Simulation summary

[r²SCAN+rVV10] SiOCH, modeled as methylated amorphous SiO2 with 2.8 Si-CH3 and 1.4 OH per nm², reaction O-H* + Si3H8 → O-SiH(SiH3)2* + H2, 1.45 nm² cell (remark: one patch of a glass that a learned potential made; the slab may have a lower form): H-H distance at the transition state (a bond that the reaction forms) = 1.18 Å, Si-O distance at the transition state (a bond that the reaction forms) = 1.88 Å, O-H distance at the transition state (a bond that the reaction breaks) = 1.11 Å, Si-H distance at the transition state (a bond that the reaction breaks) = 1.73 Å, lower bound on the transition state's imaginary frequency = 1127 cm-1, zero-point correction to the transition-state energy (relative to the separated reactants) = -0.08 eV
[ωB97M-V//ωB97X-D3(BJ)] reaction IrH2F2(g) + e⁻ → IrHF2⁻(g) + H(g) (remark: not checked against measurements): thermochemical threshold energy at 0 K = 0.10 eV